First-principles data

According to r2SCAN, SnGe4Si7 (Cm, #8) (under biaxial strain of -3% in the (010) plane, other dimensions fixed) has an energy relative to the unstrained cell of 28.55 meV/atom and a mean in-plane stress, positive in tension of -7.319 GPa. At the CHGNet 0.3.0 (machine-learned potential) level, W2MoCo2Ni7 (C2/m, #12) (under biaxial strain of -4.5% in the (010) plane, other dimensions fixed) shows an energy relative to the unstrained cell of 87.90 meV/atom and a mean in-plane stress, positive in tension of -29.97 GPa. According to PET-MAD-S 1.6+D3(BJ) (machine-learned potential), Ge3Si3N8 (R3, #146) (-0.75% equibiaxial strain in (0001)) has an energy relative to the unstrained cell of 2.062 meV/atom and a mean in-plane stress, positive in tension of -4.318 GPa. At the PBEsol level, Hg3Zn5S6Te2 (P3m1, #156) (uniaxial strain ε = -1% along [0001]) shows an energy relative to the unstrained cell of 0.659 meV/atom and a uniaxial stress, positive in tension of -0.892 GPa. According to SevenNet-l3i5 (machine-learned potential), chalcopyrite copper aluminium diselenide (uniaxial strain ε = -1% along [001]) has an energy relative to the unstrained cell of 0.309 meV/atom and a uniaxial stress, positive in tension of -0.443 GPa. According to PBEsol, CaEuFe4Si4 (Cmmm) (-3% biaxial strain in the (010) plane) (remark: doubtful) has an energy relative to the unstrained cell of 13.37 meV/atom. According to LDA, thallium hexachlorostannate (Fm-3m, #225) (+0.75% equibiaxial strain in (001)) has an energy relative to the unstrained cell of 0.307 meV/atom and a mean in-plane stress, positive in tension of 0.265 GPa. At the MACE-MPA-0+D3(BJ) (machine-learned potential) level, C8H8OS2 (P-1, #2) (+1% equibiaxial strain in (001)) (remark: doubtful: it relaxed to a cell whose proportions differ from the given one's by over 8%) shows an energy relative to the unstrained cell of 0.154 meV/atom and a mean in-plane stress, positive in tension of 0.236 GPa. According to PET-OMat-S+D3(BJ) (machine-learned potential), Na4Y2ScInS8 (C2/m, #12) (+3% equibiaxial strain in (100)) has an energy relative to the unstrained cell of 12.57 meV/atom and a mean in-plane stress, positive in tension of 2.949 GPa. At the MACE-MPA-0 (machine-learned potential) level, Ge4Si5C3 (P3m1) (+1.6% biaxial strain in the (0001) plane, other dimensions held) shows an energy relative to the unstrained cell of 4.829 meV/atom and a mean in-plane stress, positive in tension of 2.934 GPa. At the GFN1-xTB (tight binding) level, Pb7Se3Te4 (R-3m, #166) (uniaxial strain ε = +1.6% along [0001]) shows an energy relative to the unstrained cell of 1.047 meV/atom and a uniaxial stress, positive in tension of 0.783 GPa. At the EAM (force field) level, Fe3Cu4 (R3, #146) (under biaxial strain of +4.5% in the (10-10) plane, other dimensions fixed) shows an energy relative to the unstrained cell of 37.68 meV/atom and a mean in-plane stress, positive in tension of 9.835 GPa. At the PET-OMat-S (machine-learned potential) level, Pd2Cu2Sn (C2/m, #12) (+3% equibiaxial strain in (001)) shows an energy relative to the unstrained cell of 10.14 meV/atom and a mean in-plane stress, positive in tension of 3.435 GPa. According to SevenNet-l3i5 (machine-learned potential), stannite copper cadmium tin selenide (uniaxial strain ε = -1% along [100]) has an energy relative to the unstrained cell of 0.234 meV/atom and a uniaxial stress, positive in tension of -0.288 GPa. At the MACE-MPA-0 (machine-learned potential) level, MnHg3Se4 (P-43m, #215) (-0.5% equibiaxial strain in (111)) shows an energy relative to the unstrained cell of 0.317 meV/atom and a mean in-plane stress, positive in tension of -0.344 GPa. At the MACE-MPA-0 (machine-learned potential) level, Mg5Zr4 (I4/mmm) (+2% biaxial strain in the (110) plane) shows an energy relative to the unstrained cell of 3.895 meV/atom and a mean in-plane stress, positive in tension of 1.303 GPa.